{"compound": "the gas-phase ion-pair formation e⁻ + c-C4H7F → C4H7⁺ (SMILES [CH]1CCC1) + F⁻ + e⁻", "system": "parent molecule: fluorocyclobutane", "method": "CCSD(T)//ωB97X-D3(BJ)", "remark": "not checked against measurements", "thermochemical threshold energy at 0 K [eV]": 8.53}
{"compound": "C", "space_group": "Fd-3m", "system": "Pd on C's site, charge +2, no free-carrier scattering, 1e20 defects/cm³", "method": "PBEsol (partly with r2SCAN force constants) + T-matrix and Boltzmann transport", "remark": "the same calculation in r2SCAN missed its lab check on dopants that give free carriers; from a small supercell, whose images affect the defect strongly", "mean phonon-defect scattering rate from the mass change alone (4 THz) [ns⁻¹]": 4.8, "mean phonon-defect scattering rate from the mass change alone (6 THz) [ns⁻¹]": 74, "mean phonon-defect scattering rate from the mass change alone (8 THz) [ns⁻¹]": 850, "mean phonon-defect scattering rate from the mass change alone (12 THz) [ns⁻¹]": 110, "mean phonon-defect scattering rate from the mass change alone (16 THz) [ns⁻¹]": 61, "mean phonon-defect scattering rate from the mass change alone (24 THz) [ns⁻¹]": 80}
{"compound": "a-InGaZnO (In:Ga:Zn = 1:3:6)", "system": "Zn atom (bonded to 4 O; 3.44 Å from the defect) at an O vacancy (charge +2; the missing O was bonded to 1 Ga and 3 Zn; nearest metals Zn at 1.9 Å, Zn at 2.4 Å, Ga at 2.8 Å, Zn at 3.0 Å and Zn at 3.1 Å)", "method": "r²SCAN", "remark": "not checked against measurements; a learned potential made the glass; without the cell's charged background, about 0.2 eV higher per unit of positive charge; with the core hole its sign may differ", "initial-state Zn 1s binding-energy shift (relative to its element's mean in the defect-free film) [eV]": -0.11, "initial-state Zn 1s binding-energy shift (relative to the same atom without the defect) [eV]": 0.13}
{"compound": "F-43m InAs containing 6.6×10²⁰ cm⁻³ of Mg_In defects (3.7% of In sites)", "system": "periodic array of neutral dopants, at the undoped r2SCAN+rVV10 lattice, no spin-orbit coupling", "method": "TASK on r2SCAN geometries", "remark": "not checked against measurements", "dopant scattering potential for holes (rms matrix element times cell volume, between states 0.60 Å⁻¹ apart and 0.28 eV from the band edge) [eV Å³]": 6}
{"compound": "amorphous In-Ga-Zn oxide (In:Ga:Zn = 1:1:4)", "system": "O atom (neighbours Ga at 1.81 Å (which has 3 O), Zn at 1.99 Å (4 O), In at 2.11 Å (6 O); 2.96 Å from the defect) at an O vacancy (charge +1; the missing O was bonded to 1 Ga and 2 Zn; nearest metals Zn at 1.8 Å, Ga at 1.9 Å, Zn at 2.3 Å, Zn at 3.5 Å and Zn at 3.6 Å)", "method": "r²SCAN", "remark": "a learned potential made the glass; this form is never the stable one in HSE06", "net s spin on the atom (in its PAW sphere) [electrons]": 0.006, "net p spin on the atom (in its PAW sphere) [electrons]": 0.088}
{"compound": "CoSi2", "space_group": "No. 225", "system": "freestanding 1.24 nm (100) film, 9 atomic layers, both faces Si-terminated, with 7.1 Cl atoms/nm² adsorbed in an ordered layer on the top face, 300 K, current along [011]", "method": "r²SCAN", "remark": "not checked against measurements", "ballistic conductance per width (Fermi level shifted by -0.2 eV) [G₀/nm]": 12.9, "ballistic conductance per width (Fermi level shifted by -0.1 eV) [G₀/nm]": 12.4, "ballistic conductance per width (Fermi level shifted by +0.1 eV) [G₀/nm]": 12.3, "ballistic conductance per width (Fermi level shifted by +0.2 eV) [G₀/nm]": 11.1}
{"compound": "4H-SiC", "system": "Be incorporated on the Si sublattice paired with H at an interstitial site, 4H polytype, charge -1, nearly C3v symmetry, atom: the defect's H, with 1 C and 1 Be as neighbours", "method": "r²SCAN", "on-site force constant (stiffest axis, with all other atoms held) [eV/Å²]": 38.7, "on-site force constant (middle axis, with all other atoms held) [eV/Å²]": 0.86, "on-site force constant (softest axis, with all other atoms held) [eV/Å²]": 0.78, "harmonic zero-point energy with H less that with D [meV]": 71}
{"compound": "rutile VO2", "method": "r2SCAN+rVV10//rev-vdW-DF2", "remark": "not checked against measurements; has imaginary modes; open d shells are described poorly without a U", "formation energy [eV/atom]": -2.69, "observed": "formation enthalpy = -713 kJ/mol (tetragonal)"}